Computed values

Cs2GeBr3Cl2I in Cm by PET-OMat-S (machine-learned potential) → transverse wave speed c_T in a polycrystalline solid 1.032 km s⁻¹, Debye temperature (elastic) 101.5 K
IrPd3Al4 in R3, In substituting for Al (next to 6 Al, 2 Ir and 5 Pd), 1 in 16 by DFT (PBEsol) → ΔE_sub 1.33 eV
AlCuPdY₃Mg₃ in P3, No. 143, V_{Y}×, 27-atom supercell by DFT (PBEsol) → density of electronic states g(E) within roughly 0.4 eV on either side of the Fermi level 0.742 states/eV per atom
Ni₇Co₂ in P3̄1m, No. 162, (112̄0) slab, 8.5 Å slab by HSE06 hybrid DFT (remark: doubtful: the run may have ended in a false, metastable or unconverged electronic or spin state) → magnetization M 1.08 μ_B/atom
Mo₃TaSe₇Te in Cm, No. 8, V_{Mo}× (next to 5 Se and 1 Te), 24-atom supercell, referenced to the pure elements by rVV10 (remark: doubtful: it relaxed to a cell whose proportions differ from the given one's by over 8%) → E_f 3.72 eV
NbHf₄C₂N₃ in Cm, No. 8, V_{Hf}× (site 4 of 4), 30-atom supercell, referenced to the pure elements by r2SCAN meta-GGA → E_f 3.63 eV
ScMg₅Ca₄ in P4/mmm, No. 123 by mBEEF → density of electronic states g(E) within roughly 0.2 eV on either side of the Fermi level 0.842 states/eV per atom
Al₄Au₃La₂Si₂ in Cmmm, No. 65, Laᵢ×, 33-atom supercell by DFT (PBEsol) → density of electronic states g(E) within roughly 0.4 eV on either side of the Fermi level 0.335 states/eV per atom
PdRbCsSe₂ in Imm2, No. 44, (100) slab, 3.8 Å slab by rev-vdW-DF2 → EA 3.20 eV
Ca₃STe₂ in P3̄m1, No. 164, Caᵢ×, 24-atom supercell by DFT (PBEsol) → largest displacement of a host atom 0.432 angstrom
Sc₅SiTe₅ in P1̄, No. 2 by r2SCAN meta-GGA → density of electronic states g(E) within roughly 0.4 eV on either side of the Fermi level 0.305 states/eV per atom
SnGaIrCa in Cmc2₁, No. 36, Bi_{Sn}, 1/8 substitution by HSE06 hybrid DFT → density of electronic states g(E) within roughly 0.4 eV on either side of the Fermi level 0.353 states/eV per atom
ordered Cd₀.₅Zn₀.₅S₀.₅Se₀.₅ in Pm, No. 6 by r2SCAN meta-GGA → unit cell dimension a 7.028 angstrom, length of lattice vector b 4.059 angstrom, c 13.45 angstrom
La3Co3Sb in P63/m, (0001) surface, 10.6 Å film by DFT (PBEsol) → density of electronic states g(E) within roughly 0.2 eV on either side of the Fermi level 0.931 states/eV per atom, maximum local spin moment 0.000 Bohr magnetons
Au₈Ti in I4/mmm, No. 139 by MS-PBEl (remark: doubtful: it includes the strain energy of another functional's geometry) → formation energy per atom -0.15 eV atom⁻¹
AlGaSe₃ in R3c, No. 161 by SevenNet-0 (machine-learned potential) → V/N 21.8 Å3/atom
Cu2TeCl6, sheet by DFT (PBEsol) → VBM depth below vacuum 5.99 eV
ordered PdNiGe₀.₅Si₀.₅ in P4mm, No. 99, Ge_{Pd}× (next to 4 Ge, 4 Ni, 4 Pd and 1 Si), 24-atom supercell by optB86b-vdW → density of electronic states g(E) within roughly 0.4 eV on either side of the Fermi level 0.357 states/eV per atom
Cs3Li2Br5 in Cm, I substituting for Br (3-fold site), 1 in 15 by BEEF-vdW (remark: doubtful: it includes the strain energy of another functional's geometry) → ΔE_sub 0.70 eV
AlCd₂AgO₄ in I4̄2m, No. 121 by MACE-MPA-0 (machine-learned potential) → elastic stiffness coefficient c44 33.14 GPa, ν (Hill average) 0.385, longitudinal wave velocity of the polycrystalline aggregate 4.639 km s⁻¹, transverse wave speed c_T in a polycrystalline solid 2.004 km s⁻¹, Debye temperature (elastic) 273.4 K
Sc8InS4 in I4/m, neutral S vacancy, 26-atom cell by r2SCAN+rVV10 → density of electronic states g(E) within roughly 0.4 eV on either side of the Fermi level 0.710 states/eV per atom
Ga2GeSe in I-42d, (110) surface, 10.1 Å film by OFR2 → EA 3.98 eV
LiP in P21/c, (010) surface, 4.9 Å film by HSE06 hybrid DFT → computed energy gap 0.41 eV
ordered In₀.₂Al₀.₈As₀.₅Sb₀.₅ in P1, No. 1 by DD-PBE0 → computed largest gap near E_F 0.844 eV, computed electronic gap between occupied and empty levels 0.844 eV
ReSeTe in P1̄, No. 2, 2D form, N = 2 layers by HSE06+D3 → VBM depth below vacuum 5.30 eV
radium telluride in Fm3̄m, No. 225 by LAK (remark: doubtful: it includes the strain energy of another functional's geometry) → formation energy per atom -1.87 eV atom⁻¹
α-lead dioxide in Pbcn, No. 60, (010) slab, 5.9 Å slab by r2SCAN+rVV10 → γ_surf 1.23 J/m2
SnNbY in P4/nmm, No. 129, V_{Sn}×, 24-atom supercell by SCAN+rVV10 → density of electronic states g(E) within roughly 0.4 eV on either side of the Fermi level 0.879 states/eV per atom
SrCaF2 in R-3m, O substituting for F, 25% O by r2SCAN meta-GGA → unit cell dimension a 4.007 angstrom, c 19.62 angstrom, mean distance between the dopant and its 4 nearest neighbours 2.400 angstrom, ΔV/V (per-atom volumes) -1.236 %
HfY₂N₃ in I4/mmm, No. 139, (001) slab, 14.1 Å slab by rev-vdW-DF2 → E_vac − E_F 1.79 eV
trivanadium tetrasulfide in P6₃/m, No. 176, Cl_{S} (4-fold site), 1/16 substitution by DFT-LDA (remark: doubtful: it includes the strain energy of another functional's geometry) → ΔE_sub 0.36 eV
Zn2PAt in I-42d, (110) surface, 8.5 Å film by DFT (PBEsol) → computed minimum direct band gap 1.902 eV